compound & space group & case & functional & remark & result \\
\hline
(CH3)2NNH2* → CH3N(CH2)NH2* + H* on Mo(110) precovered with 10.7 O/nm² & - & 1.12 nm² cell & rev-vdW-DF2 & the layer has a lower arrangement that the search missed; the barrier may be too high, as the path starts above the reactants' lowest state; the layer rearranges into a higher form than its reference, and a lower one may exist & breaking C-H bond distance at the TS 1.42 Å; imaginary frequency of the transition state (magnitude, rigid slab) 971 cm⁻¹; net Bader charge of the adsorbate at the transition state -0.07 e; ZPE correction to the forward barrier -0.16 eV \\
gas-phase dissociative ionization e⁻ + Co(MeCp)(chd) → Co(chd)⁺ + MeCp + 2 e⁻ & - & chd: 1,3-cyclohexadiene & B2GP-PLYP-D3(BJ)//ωB97X-D3(BJ) & not checked against measurements & Eth (thermochemical, 0 K) 11.09 eV \\
Na_i in amorphous HfSiO4 & - & charge +1, mean over cells & r²SCAN & a learned potential made the glass & Bader net charge qB of Na at the initial site of the migration path 0.91 e; total magnetization at the starting point of the migration path 0.0 μB; shortest interatomic distance to Na in the initial state of migration 2.23 Å; distortion energy of the amorphous matrix in the initial state of migration 0.29 eV \\
clean Ir(111) & - & gain peak (mostly the antisymmetric deformation of CH3 bonded to N; the lower in wavenumber of 2 such) in the infrared difference spectrum (after less before, reacting groups only, field normal to the surface, 20 cm-1 line width) of the step Ti(NMe2)4 → Ti(NMe2)3* + NMe2*, 1.0 nm² cell & r2SCAN+rVV10 & not checked against measurements; the product may have lower forms & IR band strength gained per cell, quoted for a single line with the same peak height 3.2 km/mol \\
Ta2AlC & P6_3/mmc, hexagonal & palladium diffusion by exchange with a vacancy, on Al's site, paired with a vacancy of Al & optB86b-vdW on r2SCAN geometries & the same calculation in r2SCAN missed its lab check & extrinsic diffusion activation energy (fixed vacancy concentration) 0.83 eV \\
amorphous Si3N4 with 4.3 NH2 and 4.3 NH per nm² & - & etch step (*N)SiF3 + HF(g) + HF(g) → *NH + HF(g) + SiF4(g) (HF breaking the last Si-N back bond, with a second HF as the proton's relay; once the site has reacted with 2 HF), at a site where one Si atom starts bonded to F at 1.58, F at 1.58, F at 1.58, N at 1.67 Å, 1.16 nm² cell & r2SCAN+rVV10 & a proton is already shared or passed in the adsorbed state; one patch of a glass that a learned potential made; one site of one small amorphous model; the surface is metastable, as it has a lower form & ΔZPE of co-adsorption of both reactants, pre-reaction 0.16 eV \\
amorphous gallium zinc oxide with an atomic Ga:Zn ratio of 1:5 & - & O atom (bonded to 4 Zn; 3.46 Å from the defect) at interstitial H (charge -1; as a hydroxyl; nearest metals Zn at 2.2 Å, Zn at 2.3 Å, Zn at 2.3 Å, Zn at 2.4 Å and Zn at 2.5 Å) & r²SCAN & such values missed their lab check; a learned potential made the glass; it may ionize in a larger cell; metals trap two of the electrons, and in HSE06 such forms are almost never as stable as charge +1 & oxygen-17 quadrupolar coupling C_Q 4.04 MHz; asymmetry parameter η of the electric field gradient tensor 0.70 \\
the reactant complex of the gas-phase ligand exchange Ru(acac)3 + BH3 → RuH(acac)2 + BH2OC(CH3)(CHC(CH3)(O)) & - & doublet; acac: acetylacetonate & PBE0-D3(BJ)//ωB97X-D3(BJ) & not checked against measurements & relative enthalpy at 298 K (vs. separated reactants) -75.0 kJ mol⁻¹ \\
β-Ga2O3 & C2/m & S on O's site next to interstitial H, on the O site with 3 Ga neighbours at a mean 1.91 Å, net spin 1 μB at charge +2 and 0 μB at charge +1 & DD-r2SCAN & one charge is never the lowest (negative U); the pair isn't bound at some charges; the host also self-traps holes; such values missed their lab check & vertical emission energy for radiative capture of a hole by the defect in charge state +1 0.41 eV; vertical absorption energy for exciting a valence band electron to the defect at charge +2 2.55 eV \\
InGaZnO4 quenched into the amorphous state at 3 K ps⁻¹ & - & O atom (neighbours Ga at 1.87 Å (which has 4 O), Zn at 1.98 Å (4 O), In at 2.14 Å (5 O), Ga at 2.20 Å (5 O); 2.88 Å from the defect) at an O vacancy with one H 2.5 Å away (charge 0; as H on metal; the missing O was bonded to 3 In; the metals nearest to the vacant site are In at 2.1 Å, In at 2.1 Å, In at 2.2 Å, Zn at 2.9 Å and Ga at 3.5 Å) & r²SCAN & a learned potential made the glass; it may ionize in a larger cell; this form is never the stable one in HSE06 & Ns↑ − Ns↓ in the atom's PAW sphere 0.004 electrons; p-electron spin moment of the atom within its PAW sphere 0.028 electrons \\
wet chemical oxidation of the Si-Si bond of Si(SiH3)2F-SiH3 (Si cluster model) with aqueous H2SO5 & - & 3 further explicit waters, etchant at 1 mol/L, its parts already together, an alternative to the lowest path found, one-step oxidation & r2SCAN-D4/SMD//B3LYP-D4 & this method missed its lab check & activation free energy at 25 °C (largest rise from the reactants or any earlier minimum) 66.8 kJ mol⁻¹ \\
hydroxylated α-cristobalite SiO2(101) (single silanols, 4.9 OH/nm²) & - & band of the O-H stretch of OH bonded to Si (2 modes per cell) at the reacting site after the step O-HfBr3* + H2O → O-HfBr2(OH)* + HBr (earlier: HfBr4 binds at O-H and loses Br as HBr), 1.6 nm² cell & rev-vdW-DF2 & not checked against measurements; the product may have lower forms & IR intensity per cell with the field normal to the surface 12 km/mol \\
monoclinic HfO2(001) after fluorination, with 7.6 F atoms/nm² in bridge sites & - & N atom (bonded to 2 C, and to Hf of the surface) of intact adsorbed pyridine, coverage 0.95 per nm² & PBEsol ΔSCF on r2SCAN+rVV10 geometries & its lab check passed, but had no case like this; one of several forms of this termination; the surface is metastable, as it has a lower form & N 1s binding energy (referenced to the vacuum level of the adsorbate-free surface, calibrated to one measured line) 405.62 eV \\
F⁻/NH4⁺ attack on the Si–O bond of Si(NH2)(OH)2–OSiH3 (SiON cluster model) in water & - & 3 further explicit waters, etchant at 1 mol/L, its parts already together, associative path & ωB97M-V/C-PCM//B3LYP-D4 & this method missed its lab check; the change with temperature is unreliable & log10 of the pseudo-first-order Eyring rate constant per bond in s⁻¹ at 80 °C and 1 mol/L preassociated etchant 2.8 \\
reaction of Si(NHSiH3)2(OH)-NHSiH3 (cluster model of silicon nitride) with HO2⁻ in water that cleaves the Si-N bond of the cluster while leaving the O-O bond of HO2⁻ intact & - & 3 further explicit waters, etchant at 1 mol/L, associative path & r2SCAN-D4/SMD//B3LYP-D4 & this method missed its lab check; ωB97M-V's Si-N barriers are far below those from measured etch rates & activation free energy at 25 °C (largest rise from the reactants or any earlier minimum) 47.0 kJ mol⁻¹; base-10 logarithm of the per-bond Eyring rate in s⁻¹ at 25 °C and an etchant concentration of 1 mol L⁻¹ 4.6 \\
(001)-oriented polar orthorhombic Hf0.5Zr0.5O2 (space group Pca2_1) between short-circuited (110)-oriented tungsten electrodes & - & 8 cation planes thick, ordered alloy, bcc W strained to fit the film, abrupt single-domain model, polarization counted from cubic fluorite, with Ti in place of all the outermost cations at its top interface, polarized toward the top interface & TASK on r2SCAN+rVV10 geometries & not checked against measurements & change in electron barrier height at the top interface relative to the stoichiometric interface 0.21 eV \\
wurtzite AlN & P63mc & Sc on Al's site next to Ti on Al's site, charge -1, spin 1, about Cs symmetry, nucleus: Al with 4 N at 1.85 to 1.92 Å, 3.27 Å from the atom with the most spin, mean of 2 alike & r2SCAN on HSE06 geometries & - & quadrupole coupling constant CQ(²⁷Al) -4.51 MHz; spin-up minus spin-down electron count in the atom's Voronoi cell 0.005 electrons \\
ZnS & F-43m, cubic & Cu interstitial at the (111) intrinsic stacking fault, charge +1 & r²SCAN & not checked against measurements & minimum segregation energy over sites in the planar fault, for the side of the polar fault on which the defect has the lower energy, negative if bound to the fault 0.095 eV; minimum segregation energy over sites near the planar fault, for the side of the polar fault on which the defect has the lower energy, negative if bound to the fault -0.003 eV \\
Zn in place of one Ni atom in the top plane of the ferromagnetic Ni(100) surface & - & - & BEEF-vdW on rescaled rev-vdW-DF2 geometries & the same calculation in rev-vdW-DF2 missed its lab check on pure metals & Zn-on-Ni substitutional formation energy E_form with chemical potentials from the elemental solids (Ni ferromagnetic) -0.95 eV; energy change on moving the impurity to this site from an equivalent site 5.2 Å below the surface -0.51 eV \\
(011) boundary between two Pca21 Hf0.5Zr0.5O2 domains whose polarizations differ by 90° and meet head to tail & - & a twin that exchanges b and c, by the operation (a,c,b), cations ordered in planes that alternate along a & r2SCAN+rVV10 & - & mean Hf bond length in the bulk-like region of a domain 2.144 Å; mean Zr bond length in the bulk-like region of a domain 2.159 Å; avg. Hf bond length, DW region 2.150 Å; avg. Zr bond length, DW region 2.161 Å; Zr mean bond length (moving domain wall, transition state) 2.177 Å; Hf mean bond length (moving domain wall, transition state) 2.132 Å \\
InAlP2 (P-4m2) with Si on 12.5% of the In sites (1.4×10²¹ cm⁻³) & - & ordered alloy, periodic array of neutral dopants, at the undoped r2SCAN lattice, no spin-orbit coupling & HSE06 on r2SCAN geometries & this method missed its lab check & calculated bandgap shift upon doping, measured between the host-like band edges -0.112 eV \\
Nb & Im-3m, cubic & freestanding 0.7-nm-thick (110)-oriented thin film, 3 atomic layers, with 6.4 N atoms/nm² adsorbed in an ordered layer on the top face & RPBE on rescaled r2SCAN geometries & - & Fermi-level DOS normalized per conductor atom 1.15 states/(eV atom) \\
zircon-type ZrSiO4 & - & vacancy on the oxygen sublattice, net spin 1 μB at charge +1 and 0 μB at charge 0 & DD-r2SCAN & one charge is never the lowest (negative U); such barriers missed their lab check, and real ones can be far lower & classical electron capture barrier at charge +1 from the configuration coordinate diagram 1.33 eV; Marcus electron-capture barrier, q = +1 1.02 eV; classical barrier to hole trapping by the defect in charge state 0, from configuration-coordinate curves 1.11 eV; Eb (Marcus), hole capture, q = 0 1.02 eV \\
alpha-Al2O3 & - & zinc on the aluminum site, net spin 2 μB at charge +1 and 1 μB at charge 0 & HSE06 & - & total mass-weighted distortion ΔQ (+1/0) 0.99 amu^½ Å; ΔR_max between charge states +1 and 0 0.08 Å \\
diamond cubic Si & - & substitutional arsenic impurity adjacent to a substitutional platinum impurity, net spin 0 μB at charge +1 and 1 μB at charge 0 & DD-r2SCAN & such values missed their lab check & vertical photoluminescence energy for electron capture at charge +1 0.47 eV; E_opt (vertical), electron photoionization to the conduction band from charge 0 0.71 eV; vertical emission energy for radiative capture of a hole by the defect in charge state 0 0.44 eV; vertical absorption energy for exciting a valence band electron to the defect at charge +1 0.68 eV \\
SiH3CH3 adsorbed on Si-terminated C54-TiSi2(111) precovered with 15.4 F per nm² & - & 1.36 nm² cell & r2SCAN+rVV10//rev-vdW-DF2 & the same calculation in rev-vdW-DF2 missed its lab check on clean surfaces; the surface itself rearranges; the layer rearranges into a lower form than its reference; the layer has a lower arrangement that the search missed; may include a further rebuilding of the surface; it binds differently on the clean surface & coverage-induced change in adsorption energy from the clean surface (positive if weaker) 0.19 eV \\
m-ZrO2 & - & nitrogen on the oxygen site adjacent to niobium on the zirconium site, in its lowest form at each charge & r²SCAN & the pair may not be bound; its two charges lie on unlike sites or axes; not checked against measurements & trap level Et − Ev (-/2-) 4.04 eV; ∂(ε(-1/-2) − E_VBM)/∂P 27 meV/GPa; linear pressure coefficient of E_CBM − ε(-1/-2) -26 meV/GPa \\
a bilayer of WSSe (Se-W-S from the bottom) on WSSe (S-W-Se from the bottom) sliding from AbA BcB to AbA CaC stacking & - & under a vertical pressure of 4 GPa, sites lettered from the bottom, anions in capitals & rev-vdW-DF2 & not checked against measurements; sensitive to the choice of valence shells & potential energy barrier for sliding one layer over the other 37.91 meV per unit cell; sliding energy barrier per unit area 4.187 meV Å⁻²; maximum interlayer shear stress 1127 MPa \\
NiAl3 & Pnma, orthorhombic & (001) face, cementite-type structure, axes c < a < b, 19.0 Å slab, relaxed in the 1×1 cell, cut between atomic planes 1.10 Å apart, with Al outermost on both sides, for the Al atom 0.07 Å below the outermost atom & r²SCAN & - & atomic displacement along the outward surface normal from the bulk-truncated position -0.07 Å; displacement parallel to the surface from the ideal bulk site 0.16 Å; Bader charge 0.66 e; nearest Al–Ni separation 2.34 Å \\
rutile SnO2 & P4_2/mnm, tetragonal & aluminum on the tin site adjacent to gallium on the tin site, charge -1, spin 1/2, about Cs symmetry, nucleus: O with 1 Al at 2.09 Å, 1 Sn at 2.19 Å and 1 Ga at 2.23 Å, with the most spin & HSE06 & - & ¹⁷O principal hyperfine coupling constant (smallest in magnitude) 79.3 MHz; intermediate-magnitude principal value of the ¹⁷O hyperfine tensor 81.7 MHz; largest-magnitude principal value of the ¹⁷O hyperfine tensor -319 MHz; core-polarisation term of the isotropic ¹⁷O HFCC 115 MHz \\
N/H anion-site codoped P21/c monoclinic HfO2 at 1.56% and 1.56% of anion sites respectively & - & stress-free, Hf32O62NH cell & r2SCAN+rVV10 & - & N effective coordination number 4.0; mean bond length around N 2.134 Å \\
CH3CH(CH3)NCC(a) → CH3CH(CH3)N(a) + C2(a), CoSi2(110), Co/Si termination & - & - & RPBE//rev-vdW-DF2 & - & barrier height from the adsorbed reactant to the transition state 0.54 eV \\